Calculated properties

Crystal; Space group; System; Theory; Result
La2AlRhO6; R-3; -; r²SCAN; "density 7.17 g/cm³; energy above competing phases 18 meV/atom; cohesive energy 6.38 eV/atom"
Ca7BaN4; P2_1/m; -; r2SCAN+rVV10; "density 2.74 g/cm³; energy above competing phases 45 meV/atom; cohesive energy 3.92 eV/atom; states at Fermi level 0.08 per eV per atom"
HfMg2Li2O5; C2/m; -; r²SCAN; "density 5.48 g/cm³; energy above competing phases 17 meV/atom; cohesive energy 5.69 eV/atom"
Hf16Sc22N39; P3m1; -; r2SCAN+rVV10; "density 8.27 g/cm³; energy above competing phases 34 meV/atom; cohesive energy 7.20 eV/atom; states at Fermi level 0.17 per eV per atom"
AlCuNi2; P-3m1; -; r²SCAN; "density 7.66 g/cm³; energy above competing phases 32 meV/atom; cohesive energy 4.55 eV/atom; states at Fermi level 0.47 per eV per atom"
Pt2SrBaO6; P2_1/c; -; r²SCAN; "density 8.01 g/cm³; energy above competing phases 10 meV/atom; cohesive energy 4.94 eV/atom"
Ga2SeS; Pmn2_1; -; r2SCAN+rVV10; "density 4.38 g/cm³; energy above competing phases 88 meV/atom; cohesive energy 3.60 eV/atom"
CdMgSe2; P-4m2; -; r²SCAN; "density 4.46 g/cm³; energy above competing phases 4 meV/atom; cohesive energy 3.08 eV/atom"
KV3Te3; P-1; -; r2SCAN+rVV10; "density 5.26 g/cm³; energy above competing phases 16 meV/atom; cohesive energy 4.01 eV/atom"
MoTaC; P3m1; no spin; r²SCAN; "density 12.18 g/cm³; cohesive energy 7.48 eV/atom; states at Fermi level 0.344 per eV per atom"
Zn2PtNi5; I4/mmm; -; BEEF-vdW; "density 10.31 g/cm³; energy above competing phases 50 meV/atom; states at Fermi level 0.80 per eV per atom"
AlNi2O4; Fd-3m; -; r²SCAN; "density 5.23 g/cm³; energy above competing phases 57 meV/atom; cohesive energy 5.33 eV/atom; states at Fermi level 0.52 per eV per atom"